Computed values

Si(001)-(2×1):H surface (termination intact outside the sites involved), band of the symmetric stretch of H bonded to B and Si (mixed with the antisymmetric stretch of H bonded to B and Si; one mode per cell) at the reacting site after the step B2H6(g) → BH3* + BH3(g) (at the two atoms of one dimer (bare Si and bare Ge)), computational cell 2.4 nm² in area by PBEsol (remark: not checked against measurements; the product may have lower forms) => integrated IR absorption intensity per cell, polarised along the surface normal 2.4 km/mol
α-cristobalite SiO2(101) with 4.9 single silanols per nm², band of the antisymmetric C-H stretch of CH3 bonded to N (the 2nd highest in wavenumber of 3 such; one mode per cell) at the reacting site after the step O-H* + Mo(NtBu)2(NMe2)2 → O-Mo(NtBu)2(NMe2)* + HNMe2, 1.6 nm² cell by PBEsol (remark: not checked against measurements; the product may have lower forms; rough, from few k-points) => infrared band strength per cell, summed over the two in-plane axes 10 km/mol
otherwise H-covered Ge(001)-2×1, with its top layer of Si, band of the twist of SiH2 bonded to two Ge (one mode per cell) at the reacting site before the step Cl* + H* → HCl(g) (with both atoms from the first of two neighbouring top atoms that aren't dimerised (SiH-Cl and SiH-H); each site atom also has an outer H), 2.6 nm² cell by rev-vdW-DF2 (remark: not checked against measurements) => integrated IR absorption intensity per cell, polarised along the surface normal 0.0 km/mol
hydroxylated MgO(111), with 13.1 bridging OH per nm², band of the symmetric Hf-Cl stretch of Cl bonded to Hf (mixed with the motion of the slab's own bonds; one mode per cell) at the reacting site after the step O-H* + HfCl4 → O-HfCl3* + HCl, computational cell 0.9 nm² in area by PBEsol (remark: not checked against measurements; the product may have lower forms; less sure, as it couples to atoms that were held; rough, from few k-points) => infrared band strength per cell, summed over the two in-plane axes 48 km/mol
amorphous Al2O3 with 7.2 OH/nm², band of the O-H stretch of hydrogen-bonded OH bonded to three Al (one mode per cell), computational cell 1.1 nm² in area by r²SCAN+rVV10 (remark: not checked against measurements; one small patch, and a learned potential made the glass) => integrated IR absorption intensity per cell, polarised along the surface normal 3.8 km/mol
(0001) face of beta-Si3N4 carrying 6.0 NH2 sites and 6.0 NH sites per nm², band of the scissor of NH2 bonded to Si (4 modes per cell) at the reacting site before the step N-H* + SiMe3(NMe2) → N-SiMe2(NMe2)* + CH4, computational cell 1.5 nm² in area by PBEsol (remark: not checked against measurements) => integrated IR absorption intensity per cell, polarised along the surface normal 120 km/mol
hydroxylated (-111) face of monoclinic-phase HfO2 with singly coordinated OH at 2.3 nm⁻² and bridging OH at 2.3 nm⁻², band of the antisymmetric C-F stretch of CF bonded to C and two F (mixed with the skeletal bend at C bonded to C and three F; the lower in wavenumber of 2 such; one mode per cell) at the reacting site after the step OH* + CF3COOH → O2CCF3* + H2O, computational cell 1.3 nm² in area by rev-vdW-DF2 (remark: not checked against measurements; the product may have lower forms) => integrated IR absorption intensity per cell, polarised along the surface normal 3.8 km/mol
4H-SiC(0001), with one H on each top Si atom, band of the Hf-Cl stretch of Cl bonded to Hf (mixed with the motion of the slab's own bonds; 2 modes per cell) at the reacting site after the step Si-H* + HfCl4 → Si-HfCl3* + HCl, 1.0 nm² cell by rev-vdW-DF2 (remark: not checked against measurements; the product may have lower forms; less sure, as it couples to atoms that were held) => integrated IR absorption intensity per cell, polarised along the surface normal 17 km/mol
bare (111)-oriented Cu, band of the bend of CH bonded to two C (mixed with the skeletal bend at C bonded to two C and N; the 8th highest in wavenumber of 8 such; one mode per cell) at the reacting site after the step aniline → NHPh* + H* (aniline dissociates at a bond to H), computational cell 0.9 nm² in area by r²SCAN+rVV10 (remark: not checked against measurements; the product may have lower forms) => integrated IR absorption intensity per cell, polarised along the surface normal 11 km/mol
AlN(0001) surface with 75% of the surface Al sites terminated by NH2 and 25% by NH3, band of the Al-N stretch of NH2 bonded to Al (mixed with the motion of the slab's own bonds; wag of NH2 bonded to Al; the lower in wavenumber of 2 such; 11 modes per cell), computational cell 1.0 nm² in area by rev-vdW-DF2 (remark: not checked against measurements; the slab has an unscreened polarization field) => integrated IR absorption intensity per cell, polarised along the surface normal 32 km/mol